Calculations on Ba3Sr2Sc4NbO13 [P4/mmm] with PBEsol yield a density ρ of 5.40 g cm⁻³, a ΔE vs. competing phases of 40 meV per atom and a density of states at the Fermi level of 0.07 per eV per atom.

Calculations on cubic Sr4Ta6O19 [I23, no. 197] with r2SCAN yield a density ρ of 6.85 g cm⁻³ and an E_coh per atom of 6.98 eV/atom.

Calculations on trigonal Co2Pt5B2 [P-3m1, no. 164] with LDA yield a density ρ of 16.78 g cm⁻³, a ΔE vs. competing phases of 209 meV per atom and a density of states at the Fermi level of 0.92 per eV per atom.

Calculations on YSnO2F [P4/nmm] with r2SCAN yield a density ρ of 5.64 g cm⁻³, a ΔE vs. competing phases of 52 meV per atom and an E_coh per atom of 5.84 eV/atom.